Calculations on CH3C(CH2)CH3 adsorbed on Al-terminated NiAl(100) with rev-vdW-DF2 yield a shortest C–Al bond length between adsorbate and surface of 2.02 Å and a r_max(C–C), adsorbate-internal bonds of 1.56 Å. With rev-vdW-DF2, we obtain for CH3CCHC adsorbed on Al/Cu-terminated θ-CuAl2(101) a shortest C–Al bond length between adsorbate and surface of 1.98 Å, a shortest C–Cu bond length between adsorbate and surface of 2.21 Å, a r_max(C–C), adsorbate-internal bonds of 1.51 Å and a maximum C–H bond distance in the adsorbate of 1.11 Å. With rev-vdW-DF2, we obtain for cyclo-[CCCHCHCH] on Al-terminated Ni2Al3(10-11) a shortest C–Al bond length between adsorbate and surface of 1.98 Å, a r_max(C–C), adsorbate-internal bonds of 1.46 Å and a C–H bond distance in the adsorbate of 1.09 Å. With rev-vdW-DF2, we obtain for CH3 adsorbed on Al-terminated RuAl(100) precovered with 1.9 tmm per nm² (1.07 nm² cell, tmm: trimethylenemethane) a shortest C–Al bond length between adsorbate and surface of 2.01 Å and a C–H bond distance in the adsorbate of 1.10 Å.